Simulation summary

Task: estimate the rev-vdW-DF2 result for SiH3 coadsorbed with acac on Ru(0001) (acac preadsorbed at 2.5 nm⁻²) (1.59 nm² cell, acac: acetylacetonate).
Answer: nearest surface Ru distance from adsorbate Si 2.32 angstrom, nearest surface Ru distance from adsorbate H 1.72 angstrom and maximum Si–H bond distance in the adsorbate 1.79 angstrom